First-principles data

Au_Ag in AgHg2BSe4 (space group I-4) (substitution level 1/4) was studied in GGA-PBEsol, where its calculated occupied-unoccupied gap equals 0.000 eV.